DFT results

crystal & space group & system & method & remark & result \\
\hline
N dangling bond (two Si back-bonds) with O at the N site, near the polar-face Si₃N₄/Al₀.₂₅Ga₀.₇₅N interface & - & Si₃N₄/Al₀.₂₅Ga₀.₇₅N interface #2 (N-polar, (0001̄)), 1.8 Å on the amorphous Si₃N₄ side & r²SCAN & one site in one model; one charge is only metastable; the defect moves or rebonds away from this site; the same calculation in HSE06 missed its lab check & ε(0/-2) − E_VBM, Al₀.₂₅Ga₀.₇₅N 3.08 eV \\
reaction Ru(dmpd)2* → Ru(dmpd)* + dmpd* on Ru(0001) precovered with 7.5 O per nm² & - & 1.59 nm² cell, dmpd: 2,4-dimethylpentadienyl & harmonic transition-state theory on optB88-vdW//rev-vdW-DF2 & the same calculation in rev-vdW-DF2 missed its lab check on clean surfaces' barriers; the barrier may be far too high, as the path may not begin at the reactant's lowest pose; DFT didn't follow the whole path; the saddle is mainly another motion than the bond's breaking; may be too fast, as any rise to the separated fragments isn't counted & log10(k_f/s⁻¹) at 200 °C 4.3; log10(k_f/s⁻¹) at 300 °C 5.9; log10(k_f/s⁻¹) at 400 °C 7.0 \\
bare β-Mo2N(001) & - & ordered monolayer of the carboxylic acid C5H10O2 (R-COOH → RCOO* + ½ H2, R = butyl), 5.54 molecules per nm², 1 per cell & optB88-vdW on rev-vdW-DF2 geometries & not checked against measurements; r2SCAN+rVV10's magnetism here may be an artefact; the uncoated surface has a lower, rebuilt form & reaction energy per molecule relative to the uncoated surface and gas-phase molecules (negative = favorable) -2.94 eV \\
the reaction Al(EtCp)Cl* → AlCl* + (EtCp)* on Al/Ru-terminated RuAl(110) & - & - & optB88-vdW//rev-vdW-DF2 & the same calculation in rev-vdW-DF2 missed its lab check; an adsorbate's ring lies on the surface, and has nearly left its metal & activation barrier relative to the adsorbed reactant 0.11 eV \\
HfZrO₄ & Pc & titanium-on-hafnium substitution paired with a hydrogen interstitial, polar orthorhombic phase, Hf and Zr in alternate (001) planes, charge 0, C1 symmetry, local vibrational mode: the 3rd highest of 3, a bend or wag of H across its bond to O & r²SCAN & may lie within the host's longitudinal optical band & change in harmonic vibrational frequency on ¹⁸O labelling of one ¹⁶O lying 0.97 Å from the H of the defect -3.2 cm-1 \\
Ir monomer on Ni(100) & - & - & transition-state theory on r2SCAN+rVV10 with RPBE's prefactor & this method missed its lab check on barriers; the prefactor is assumed, and may be tenfold off & rate per path of the adatom exchange mechanism with a surface-layer atom at 25 °C 3.9e-06 s⁻¹; rate per path of the adatom exchange mechanism with a surface-layer atom at 100 °C 0.015 s⁻¹; rate per path of the adatom exchange mechanism with a surface-layer atom at 250 °C 180 s⁻¹; rate per path of the adatom exchange mechanism with a surface-layer atom at 400 °C 32000 s⁻¹ \\
cubic Y₂O₃ & - & platinum hopping between interstitial positions, path: the lowest for long-range travel, charge +2 & GGA-PBEsol & not checked against measurements & activation barrier for hopping 1.42 eV \\
a-InZnO (In:Zn = 1:5) & - & Zn atom (bonded to 5 O; 3.33 Å from the defect) at two interstitial H from a split H2 (charge 0; as one H on metal and a hydroxyl; the metals nearest to either H are Zn at 1.7 Å, Zn at 1.7 Å, Zn at 2.3 Å, Zn at 2.4 Å and Zn at 2.6 Å) & HSE06 on r2SCAN geometries & such values missed their lab check; a learned potential made the glass & C_Q(⁶⁷Zn) 25.9 MHz \\